LDA (VWN) gives SnGeTe$_2$ (space group #6) (remark: doubtful: it includes the strain energy of another functional's geometry) an energy of mixing from GeTe and SnTe in the R3m structure of 26.00 meV/atom.
DFT-LDA gives SnGe$_3$Te$_4$ (space group #160) an energy of mixing from GeTe and SnTe in the R3m structure of 21.85 meV/atom and a highest zone-centre vibration of the computed cell of 137.2 cm⁻¹.